Sn5Cu3O8 (space group P4mm, No. 99) (-0.75% biaxial strain in the (001) plane) was studied in rev-vdW-DF2, where its density of states within about 0.4 eV of the Fermi level equals 0.264 states/eV per atom, its energy relative to the unstrained cell equals 1.316 meV/atom and its mean in-plane stress, positive in tension equals -1.540 GPa.

Within PBE, Co3NiSi8 (space group Pm-3m, No. 221) (+0.8% uniaxial strain along [001]) is found to have a density of states within about 0.4 eV of the Fermi level of 0.304 states/eV per atom, an energy relative to the unstrained cell of 0.214 meV/atom and a uniaxial stress, positive in tension of 0.748 GPa.

Within PBEsol, HfTi6N7 (space group I4/mmm) (+1% biaxial strain in the (001) plane) is found to have a density of states within about 0.4 eV of the Fermi level of 0.411 states/eV per atom, an energy relative to the unstrained cell of 4.052 meV/atom and a mean in-plane stress, positive in tension of 6.539 GPa.

Ba2LaCu3O7 (space group Pmmm) (+3% biaxial strain in the (001) plane, other dimensions held) was studied in PBE (remark: doubtful), where its density of states within about 0.4 eV of the Fermi level equals 0.423 states/eV per atom.